Simulation summary

According to r2SCAN, Cu diffusing by the vacancy mechanism in vanadium aluminum carbide (No. 194) (substituting for Al, as a complex with a vacant Al site) (remark: this method missed its lab check; diffusion in real samples may be far faster) has an activation energy for diffusion including the vacancy formation energy relative to bulk aluminum of 3.97 eV.
At the optB86b-vdW on r2SCAN geometries level, Au diffusing by the vacancy mechanism in cobalt disilicide (No. 225) (substitutional on the Si site, paired with a Si vacancy, chemical potentials limited by the elemental phases or spontaneous vacancy formation, competing compounds neglected) (remark: the same calculation in r2SCAN missed its lab check; diffusion in real samples may be far faster) shows a Co-rich activation energy for diffusion via equilibrium vacancies of 1.98 eV and a Si-rich activation energy for diffusion via equilibrium vacancies of 2.65 eV.
At the optB86b-vdW on r2SCAN geometries level, Ru diffusing by the vacancy mechanism in iridium dioxide (No. 136) (substitutional on the Ir site, paired with an Ir vacancy, chemical potentials limited by the elemental phases or spontaneous vacancy formation, competing compounds neglected) (remark: the same calculation in r2SCAN missed its lab check; a lower path may be missing; diffusion in real samples may be far faster) shows an Ir-rich activation energy for diffusion via equilibrium vacancies of 7.42 eV and an O-rich activation energy for diffusion via equilibrium vacancies of 4.58 eV.
At the optB86b-vdW on r2SCAN geometries level, Co diffusing by the vacancy mechanism in molybdenum phosphide (No. 187) (substitutional on the P site, paired with a P vacancy, chemical potentials limited by the elemental phases or spontaneous vacancy formation, competing compounds neglected) (remark: the same calculation in r2SCAN missed its lab check; an upper bound; diffusion in real samples may be far faster) shows a Mo-rich activation energy for diffusion via equilibrium vacancies of 3.57 eV and a P-rich activation energy for diffusion via equilibrium vacancies of 4.94 eV.